Calculated properties

A free-standing 0.84 nm diameter [100] nanowire of Ir (Fm-3m) (15 atoms per repeat, 300 K, current along the wire) was studied in DFT (r2SCAN) (remark: not checked against measurements; the relaxation wasn't fully converged; magnetic here, unlike the bulk, perhaps spuriously; functionals differ widely on its moments; a lower magnetic state may have been missed), where its Sharvin conductance equals 6.78 G₀, its ballistic conductance per unit cross-sectional area equals 0.943 ×10¹⁵ S/m², its ballistic conductance per unit area relative to bulk equals 0.466, its conductivity normalised by its bulk value at the same constant τ equals 0.186 and its majority-spin fraction of the ballistic conductance equals 42 %.

Within rev-vdW-DF2, Al(N(CH3)2)(acac)* decomposition to Al(N(CH3)2)* + acac* over Al3Sc(111) (Al/Sc-terminated) (acac: acetylacetonate) (remark: DFT didn't follow the whole path) is found to have a breaking Al-O bond distance at the TS of 2.55 angstrom, a TS imaginary mode frequency with a frozen slab (absolute value) of 67 1/cm, a net charge on the adsorbate at the saddle point (Bader partitioning) of -2.46 e and a ΔE_ZPE‡ for the forward reaction of -0.09 eV.

Within DFT (r2SCAN), an ordered alloy with Ge on 1 of 8 Si sites in Si (Fd-3m) (neutral Si7Ge cell of symmetry P-43m, in shear on (111) along [11-2], other stresses relaxed) is found to have a strain normal to the shear plane at 42% shear strain of -1.8 % and a strain normal to the shear plane at 45.5% shear strain of -2.6 %.

the surface reaction RhCl3* + AlI2* ⟶ AlClI2* + RhCl2* on the Al/Rh-terminated RhAl(110) slab was studied in r2SCAN+rVV10//rev-vdW-DF2 (remark: this method puts whole depositions too far uphill; a pose with a barely broken bond is lower), where its energy of reaction with all species adsorbed separately equals -0.86 eV.

Within LAK on r2SCAN geometries, an O atom (bonded to 1 In, 1 Ga and 1 Zn at 1.79 to 2.15 Å) in amorphous InGaZnO_x (In/Ga/Zn molar ratio 1/2/1) (defect-free, quenched sample 4) (remark: such values missed their lab check; a learned potential made the glass) is found to have a ¹⁷O C_Q of 5.11 MHz.

gaseous Ag(NH3) (name: amminesilver) was studied in r2SCAN-D4//ωB97X-D3(BJ) (remark: not checked against measurements), where its vertical IP equals 6.21 eV, its adiabatic ionisation potential (AIP) equals 6.03 eV, its vertical electron affinity equals 0.53 eV, its adiabatic electron affinity (optimised anion fragmented but still loosely held together) equals 1.14 eV and its vertical detachment energy (VDE) of the anion as a loosely bound fragment complex equals 1.42 eV.

An O atom (bonded to 2 In and 1 Ga; 3.00 Å from the defect) at an O vacancy (charge +2; the missing O was bonded to 3 In; nearest metals In at 1.9 Å, In at 2.2 Å, In at 2.6 Å, In at 3.5 Å and In at 3.7 Å) in amorphous InGaZnO_x (In/Ga/Zn molar ratio 10/1/1) was studied in DFT (r2SCAN) (remark: not checked against measurements; a learned potential made the glass; the structure isn't a minimum in HSE06; includes a lasting rearrangement of the glass; without the cell's charged background, about 0.2 eV higher per unit of positive charge; with the core hole its sign may differ), where its O 1s binding energy shift without final-state effects, relative to the O average in the defect-free film equals -0.23 eV and its O 1s BE shift (initial state only, same atom, defective minus pristine) equals 0.26 eV.

CH3CCH* + O* → CH3CC* + OH* on Mo(321) was studied in optB88-vdW//rev-vdW-DF2 (remark: not checked against measurements), where its energy of reaction with all species adsorbed separately equals 0.49 eV.

Within hybrid DFT (HSE06), vacancy-compensated Y-doped Pca2₁ ZrO2, Y on 6.25% of cation sites and vacancies on 1.56% of O sites (stress-free, one quasi-random Zr30Y2O63 cell, single domain, axis 1 the long one and 3 along the polarization as counted from fluorite) (remark: not checked against measurements) is found to have a d33 of -1.4 pm/V, a d31 of -3.3 pm/V, a d32 of -2.7 pm/V, a d15 of -3.5 pm/V, a d24 of 7.5 pm/V and a d33,f of a substrate-clamped film along the c axis of -3.09 pm/V.

Within DFT (r2SCAN), the oxygen self-interstitial in bixbyite In2O3 (charge +2) is found to have a q_Bader(O) for one atom 0.0 Å from the defect center of -0.20 e, a q_Bader(O) for one atom 1.4 Å from the defect center of -0.67 e, a q_Bader(O) for one atom 1.5 Å from the defect center of -0.68 e, a q_Bader(In) for one atom 2.4 Å from the defect center of 1.92 e, a q_Bader(O) for one atom 2.5 Å from the defect center of -1.26 e and a q_Bader(In) for one atom 2.6 Å from the defect center of 1.93 e.

Within PBEsol + Boltzmann transport with electron-phonon scattering, beta-MoB (Cmcm) (axes c < a < b) (remark: the same calculation in r2SCAN missed its lab check on Hall coefficients for a constant mean free path) is found to have an ordinary low-field Hall coefficient R_H for B ∥ a at 295 K (negative for electrons) of -0.732 ×10⁻¹⁰ m³/C, an ordinary Hall coefficient for B ∥ b and ω_cτ ≪ 1 at 295 K (R_H < 0 for electrons) of -0.756 ×10⁻¹⁰ m³/C, a low-field ordinary R_H (295 K, H ∥ c) of -1.82 ×10⁻¹⁰ m³/C, an ordinary R_H at 295 K (low-field limit, directional average, negative if electron-like) of -1.10 ×10⁻¹⁰ m³/C and a Hall mobility μ_H limited by electron-phonon scattering (T = 295 K, from orientationally averaged quantities) of 9.1 cm² V⁻¹ s⁻¹.

HNMe2 adsorbed on bare CoSi2(111), ending in a Si-Co-Si trilayer (coverage 0.91 per nm², intact) was studied in r2SCAN+rVV10, where its sum of the net atomic Bader charges over the adsorbate equals -0.02 e and its change in surface work function due to the adsorbate equals -1.29 eV.